DFT results

Calculations on Si-O bond breaking by H2O in the water-solvated Si(OH)2F-OSi(OH)3 cluster model of SiO2 (model with 2 extra explicit waters, reacting associatively in pure water) with PBE0-D3(BJ)/SMD//B3LYP-D4 (remark: this method missed its lab check; in ωB97M-V/SMD it lies below a neighboring minimum, so is no barrier from that side) yield a Gibbs energy ΔG of transition state 2 (transfer of hydrogen) relative to the infinitely separated reactants at 25 °C of 44.9 kJ/mol and a ΔG(separated reactants → H-transfer TS3) at 25 °C of 51.7 kJ/mol.

Calculations on one more O atom on RhAl(110) with Al/Rh termination and 5.9 O per nm² already adsorbed (surface cell area 1.01 nm²) with optB88-vdW//rev-vdW-DF2 (remark: the same calculation in rev-vdW-DF2 missed its lab check on clean surfaces) yield a formation energy with H2O(g) and H2(g) as reference states of -0.67 eV and a weakening of adsorption relative to the clean surface (positive if weaker) of 0.06 eV.